Calculated properties

Calculations on substitutional B on the Ga site in monoclinic gallium oxide (on the 4i site with 4 O neighbours at a mean 1.85 Å) with DFT-HSE06 yield a displacement of the B atom from the lattice site (charge +1) of 0.66 Å.